DFT results

EAM (force field) predicts that Ti2Pt3 (C2/m, #12) has a compression modulus of 192 GPa.